Calculations on the reaction HCOOH* → HCOO* + H* on Ru(0001) precovered with 1.3 (EtCp) per nm² (1.59 nm² cell) with r2SCAN+rVV10//rev-vdW-DF2 (remark: the same calculation in rev-vdW-DF2 missed its lab check on clean surfaces' barriers) yield an activation energy from the adsorbed reactant of 0.14 eV and a reverse barrier referenced to the products adsorbed separately of 1.56 eV. With RPBE//rev-vdW-DF2, we obtain for the Br-transfer step from adsorbed BBr3 to the Mo(111) surface, BBr3* → BBr2* + Br* (remark: a reactant or product has no intact minimum) an activation energy from the adsorbed reactant of 0.00 eV and a transition-state energy referenced to the vapor-phase reactant of -1.93 eV. With optB88-vdW//rev-vdW-DF2, we obtain for dissociation of adsorbed SiH3OC(CF3)(CHC(CF3)(O)) into adsorbed SiH2OC(CF3)(CHC(CF3)(O)) and an adsorbed H atom on the (211) surface of Ir (remark: the same calculation in rev-vdW-DF2 missed its lab check; it probably has a faster way to split; the saddle is mainly another motion than the bond's breaking) an activation energy from the adsorbed reactant of 0.04 eV and a transition-state energy referenced to the vapor-phase reactant of -2.68 eV. Calculations on the bond-breaking step NH3* → NH2* + hydrogen adatom on rhodium (111) with a preadsorbed NH density of 7.9 nm⁻² (supercell area of 1.01 nm²) with optB88-vdW//rev-vdW-DF2 (remark: the same calculation in rev-vdW-DF2 missed its lab check on clean surfaces' barriers; the layer rearranges into a higher form than its reference, and a lower one may exist) yield an activation energy from the adsorbed reactant of 1.34 eV, a reverse barrier referenced to the products adsorbed separately of 0.41 eV and a transition-state energy referenced to the vapor-phase reactant of 0.98 eV.